Calculated properties

We ran r2SCAN+SOC on a (10-11)-oriented surface of SrO (strontia) in P63/mmc, no. 194 (14.9 Å thin film) (remark: doubtful: it includes the strain energy of another functional's geometry) and found that its surface energy γ is 1.06 J/m².
We ran LDA on the (100) surface of YGe3 in Cmcm (10.0 Å film) (remark: doubtful: it includes the strain energy of another functional's geometry) and found that its surface energy γ is 1.42 J/m².
We ran MACE-MPA-0 (machine-learned potential) on a (001)-oriented surface of Ca3RhSr in P-1, no. 2 (21.1 Å thin film) and found that its surface energy γ is 0.35 J/m².
We ran vdW-DF3-opt1 on a (001)-oriented surface of BiClF2 in Cmcm, no. 63 (14.3 Å thin film) (remark: doubtful: it includes the strain energy of another functional's geometry) and found that its surface energy γ is 0.45 J/m².